Computed values

compound  case  method  remark  total electron impact ionisation cross-section at 70 eV [Å²]  total electron impact ionisation cross-section at 100 eV [Å²]  total electron impact ionisation cross-section at 200 eV [Å²]  total electron impact ionisation cross-section at 500 eV [Å²]  total electron impact ionisation cross-section at 1000 eV [Å²]
gaseous tBuNHNH2  name: tert-butylhydrazine  binary-encounter-Bethe (BEB) theory on G0W0 levels//ωB97X-D3(BJ)  not checked against measurements  17.2  16.8  13.3  7.82  4.74
gaseous InCl2(NHtBu)  name: (tert-butylamido)dichloroindium  binary-encounter-Bethe (BEB) theory on G0W0 levels//ωB97X-D3(BJ)  not checked against measurements  24.6  23.9  19.1  11.3  6.87
gaseous Hf(OMe)4(NHMe2)  name: (dimethylamine)tetramethoxohafnium  binary-encounter-Bethe (BEB) theory on G0W0 levels//ωB97X-D3(BJ)  not checked against measurements  33.7  33.3  27.0  16.2  9.86
gaseous GaMeF  name: fluoro(methyl)gallium  binary-encounter-Bethe (BEB) theory on G0W0 levels//ωB97X-D3(BJ)  not checked against measurements  7.41  7.46  6.38  4.11  2.63
gaseous Se(NH2)(NHtBu)  name: amido(tert-butylamido)selenium  binary-encounter-Bethe (BEB) theory on Hartree-Fock orbitals with an ωB97M-V threshold  not checked against measurements  19.1  18.5  14.6  8.54  5.16
gaseous MoO(OH)2  name: dihydroxooxomolybdenum  binary-encounter-Bethe (BEB) theory on G0W0 levels//ωB97X-D3(BJ)  not checked against measurements; a ground state's spin is unsure  10.6  10.7  9.07  5.62  3.48
gaseous V(O)Et3  name: triethyloxovanadium  binary-encounter-Bethe (BEB) theory on Hartree-Fock orbitals with an ωB97M-V threshold  not checked against measurements  21.1  20.9  16.9  10.1  6.14
gaseous VCl3(NCO)  name: trichloro(isocyanato)vanadium  binary-encounter-Bethe (BEB) theory on G0W0 levels//ωB97X-D3(BJ)  not checked against measurements  17.6  17.3  14.0  8.40  5.13